First-principles data

reaction MoH2(Cp)* → MoH2* + (Cp)* on Si-terminated tetragonal MoSi2(112)
functional: harmonic transition-state theory on RPBE//rev-vdW-DF2
remark: the surface itself rearranges; a much lower path may exist; the saddle is mainly another motion than the bond's breaking
log10 of the reverse rate coefficient in s⁻¹ per surface site at 300 °C, for unit coverages of the reacting species: 6.1

bare ruthenium(0001), reaction RuCpEt(CO)2 → C9H9O2Ru* + H* (by C-H scission; RuCpEt(CO)2 = dicarbonyl(cyclopentadienyl)(ethyl)ruthenium) at a full inhibitor layer of acetic acid (bound by AcOH → C2H3O2* + ½ H2; 7.6 per nm²), at a gas pressure of 10 Pa, in a 1.57 nm² simulation cell
functional: transition-state theory on r2SCAN+rVV10
remark: not checked against measurements; from a constrained structure, not a true saddle; the inhibitors move aside, over an unknown barrier; with estimated vibrations
log10 of the pre-exponential factor for the reaction from the adsorbed state in s⁻¹ at 250 °C: 11.0
log10 of the first-order rate constant for reaction of the adsorbed species, in s⁻¹, at 250 °C: -21.9

unsupported 5-cation-layer Hf0.5Zr0.5O2 (-111) slab cleaved from the monoclinic P21/c phase, 1 HF adsorbed on each side of the slab per 44 Å² cell, alternating Hf and Zr cation planes
functional: LDA on r2SCAN+rVV10 geometries
remark: not checked against measurements
γ_surf (mean of both faces, relative to the crystal and free HF at 0 K): 0.54 J/m2
energy with respect to the bulk monoclinic (P21/c) phase and isolated HF at 0 K: 148.9 meV per cation
mean HF uptake energy per molecule, relative to the adsorbate-free film (negative if downhill): -2.193 eV

amorphous SiO2 with 4.1 OH/nm², reaction MoF6 → MoF5* + F* at a full inhibitor layer of trimethoxy(propyl)silane (bound by Si(nPr)(OMe)3 + H* → SiC5H13O2* + CH4O; 2.8 per nm²), less one molecule per cell,, at a gas pressure of 10 Pa, in a 1.45 nm² simulation cell
functional: transition-state theory on HSE06-D3(BJ)//r2SCAN+rVV10
remark: not checked against measurements; a product has no bond to the surface, and might desorb; an unconfirmed saddle; one patch of a glass that a learned potential made; the product can fall back, so it assumes a further step that takes 1 s; the slab has a lower form; with estimated vibrations
log₁₀ of the net reaction rate per surface site (s⁻¹) at 250 °C, side reactions ignored: -5.2
log₁₀ of the net reaction rate per surface site (s⁻¹) at 400 °C, side reactions ignored: -4.3
log₁₀ of the net reaction rate per surface site (s⁻¹) at 550 °C, side reactions ignored: -5.4

β-ZrSi [Cmcm], r2SCAN structure, axes c < a < b
functional: LAK + Boltzmann transport with a constant mean free path
remark: the same calculation in r2SCAN missed its lab check
apparent carrier concentration from the magnitude of the mean Hall coefficient at 295 K: 0.615 ×10²² cm⁻³
Hall mobility μH at 295 K per nanometer of mean free path: 4.34 cm² V⁻¹ s⁻¹

CH3N(CH2)CH3* → CH3N(CH2)CH2* + H* on Mo(110)
functional: r2SCAN+rVV10//rev-vdW-DF2
remark: not checked against measurements
ΔE_rxn (species adsorbed separately): -0.59 eV

(110) face of bare tantalum, ordered monolayer of the carboxylic acid C13H26O2 (R-COOH → RCOO* + ½ H2, R = dodecyl), surface density 5.21 molecules per nm², 2 in each cell
functional: optB88-vdW on rev-vdW-DF2 geometries
remark: not checked against measurements; a carboxylate has bent over, and binds through its carbon too
reaction energy per molecule relative to the uncoated surface and gas-phase molecules (negative = favorable): -4.01 eV

gas-phase dissociation InMe3 → InMe2 + CH3
functional: ωB97M-V//ωB97X-D3(BJ)
remark: not checked against measurements
bond dissociation energy at 0 K: 2.73 eV

Ag(111)-supported Co3 cluster, most stable configuration found, no reaction with the surface
functional: r2SCAN+rVV10
remark: this method missed its lab check; the reference is hcp Co, though this method puts fcc lower
ΔE per atom relative to bulk metal: 1.83 eV

oxygen interstitial in low-density a-InGaZnO4 with a density of 5.24 g cm⁻³, peroxo species when q = 0, r(O–In) = 2.15, 2.43 Å and, for the partner atom, r(O′–In) = 2.15, 2.23 Å
functional: DD-PBE0
remark: a learned potential made the glass; not checked against measurements, and a related check on crystals missed; a single hole may be bound too weakly; one site in one model; includes a lasting rearrangement of the glass
effective Hubbard correlation energy U of the defect: -1.01 eV

4H-carborundum [P63mc, no. 186], Cr atom occupying a Si lattice site (Cr_Si), charge-state-specific ground-state geometry
functional: HSE
remark: its two charges lie on unlike sites or axes; not checked against measurements
trap level Et − Ev (+/0): 0.05 eV
linear pressure coefficient of ε(+1/0) − E_VBM: 12 meV/GPa
pressure coefficient of EC − ε(+1/0): -9 meV/GPa
experiment: SiC (4H, P63mc): defect level below the conduction band = 0.18 eV (for Cr, donor)

β-Si3N4(0001) covered with Cl (6.0 nm⁻²) and NH (6.0 nm⁻²), reaction Cl* + SiMe3(NMe2) → NMe2* + SiMe3Cl (SiMe3(NMe2) = (dimethylamino)trimethylsilane), at a gas pressure of 10 Pa, in a 1.50 nm² simulation cell
functional: transition-state theory on r2SCAN+rVV10
remark: this method missed its lab check on sticking probabilities; the saddle covers only part of the step
activation energy of the reaction from the adsorbed state, from the local Arrhenius slope at 250 °C: 3.70 eV
log10 of the pre-exponential factor for the reaction from the adsorbed state in s⁻¹ at 250 °C: 7.9
log10 of the first-order rate constant for reaction of the adsorbed species, in s⁻¹, at 250 °C: -27.8
log10(k_rev/s⁻¹) at 250 °C: -27.8
log10 of the reaction probability at 250 °C: -41.3

Re2Al [I4/mmm], Re-Al divacancy
functional: RPBE
remark: the same calculation in r2SCAN missed its lab check on diffusion in compounds; a lower path may exist
migration barrier perpendicular to the c axis: 2.02 eV
Ea for diffusion in the a–b plane, formation energy included, stoichiometric material at 300 °C: 6.99 eV
migration energy Em (∥ c): 4.21 eV
activation energy for diffusion along c (formation + migration), stoichiometric crystal at 300 °C: 9.18 eV
migration energy along c, referenced to the lowest-energy metastable state on the migration path: 4.06 eV

the gas-phase dissociative ionization e⁻ + WSF2 → WF2 + S⁺ + 2 e⁻
functional: B2GP-PLYP-D3(BJ)//ωB97X-D3(BJ)
remark: not checked against measurements; a ground state's spin is unsure
thermodynamic energy threshold E_thr at 0 K: 15.74 eV

gaseous HfH3, name: hafnium trihydride
functional: r2SCAN-D4//ωB97X-D3(BJ)
remark: not checked against measurements
vertical ionization potential: 7.91 eV
AIE: 7.45 eV
electron affinity at the fixed neutral geometry: 0.52 eV

free-standing ZrO2 slab (parent phase: polar orthorhombic Pca21, orientation: (101), cation layers: 8), c-axis polarization, substitution of 2 F for one O on both sides of the slab (2 per side, cell area 37 Å²)
functional: r2SCAN+rVV10
remark: not checked against measurements; it may have no barrier to the lower form; only metastable
average cation Bader charge in cation layer 1 (counted from the positive polar surface): 2.70 e
average cation Bader charge in cation layer 2 (counted from the positive polar surface): 2.71 e
average cation Bader charge in cation layer 3 (counted from the positive polar surface): 2.69 e
average cation Bader charge in cation layer 4 (counted from the positive polar surface): 2.68 e
average cation Bader charge in cation layer 5 (counted from the positive polar surface): 2.69 e
average cation Bader charge in cation layer 6 (counted from the positive polar surface): 2.67 e

formation of SiCl(CH3)2(N(CH3)2) and Al(CH3)Cl2 by gas-phase ligand metathesis of Si(CH3)3(N(CH3)2) with AlCl3
functional: ωB97X-D3(BJ)
reaction entropy change ΔS at 298 K and a pressure of 1 bar: 15.3 J/(mol K)
vibrational zero-point term in ΔrH: -0.9 kJ mol⁻¹

aluminium nitride (AlN), Sc-H pair (Sc_Al–H_i), charge +1, Cs symmetry, local vibrational mode: the 2nd highest of 3, a bend or wag of H across its bond to N
functional: PBEsol at r2SCAN's lattice
vibrational frequency in the harmonic approximation: 975 cm-1

dimerized Si(100)-(2×1) surface saturated with one H atom per dimer atom, reaction Si-H* + RuCpEt(CO)2 → Si-Et* + RuH(C5H5)(CO)2 (RuCpEt(CO)2 = dicarbonyl(cyclopentadienyl)(ethyl)ruthenium), at a gas pressure of 10 Pa, in a 1.18 nm² simulation cell
functional: transition-state theory on rev-vdW-DF2//r2SCAN+rVV10
remark: this method missed its lab check on sticking probabilities; a lower path may exist; with estimated vibrations
log10 of the first-order rate constant for reaction of the adsorbed species, in s⁻¹, at 250 °C: -5.9

pristine GaP(110)
functional: HSE06 ΔSCF on r2SCAN+rVV10 geometries
remark: its calibration, in a metal, may not carry over
interior Ga 2p3/2 XPS peak position (ca. 4 Å deep) on a vacuum-referenced binding-energy scale calibrated with one measured line: 1122.05 eV

Al2SiO5 layer on the (0001) surface of GaN, Ga atom (bonded to 1 H at 1.53 Å and 3 N at 1.95 to 1.98 Å; 0.9 Å into the GaN from the interface at the Ga face (0001) of GaN) in a stack
functional: r2SCAN ΔSCF on HSE06 geometries
remark: atoms' shifts narrowly missed their lab check; one small model of the interface
Ga 2p XPS peak shift toward higher binding energy from the average position inside the GaN: -0.20 eV

V_O+2H complex in a-In2O3, site mean
functional: HSE
remark: a learned potential made the glass; not checked against measurements; in r2SCAN it would probably ionise first at some sites
minimum single-hop activation energy for 2 M–H → M–H + OH (q = 0): 1.21 eV
easiest single-hop barrier for hydrogen migration among the metal cations, charge state 0: 0.70 eV

amorphous Al2O3 with 7.2 OH per nm², carrying the product of O-H* + WCl5 → O-WCl4* + HCl, reaction WCl4* + H2 → WHCl3* + HCl, 1.11 nm² cell
functional: r2SCAN+rVV10
remark: one patch of a glass that a learned potential made; the precursor's own reaction is doubtful; the slab has a lower form
newly formed W-H bond length in the product: 1.68 Å

TiN(100) from a bare start, with 1.4 N per nm² substituted, each by 3 Cl, reaction N(surface) + 3/2 Cl2(g) → 3 Cl(surface) + 1/2 N2(g), lateral cell area of 0.71 nm²
functional: RPBE//r2SCAN+rVV10
remark: not checked against measurements
average reaction energy from zero to this coverage: -4.54 eV